Calculated properties

According to r²SCAN, CeZnGeO in P4/nmm has an imaginary part of the dielectric constant due to interband transitions at 3 eV of 5.4 and an imaginary part of the dielectric constant due to interband transitions at 5 eV of 11.

According to r²SCAN, AlMgYZn in F4̄3m has an electronic DOS at the Fermi energy of 0.23 per eV per atom.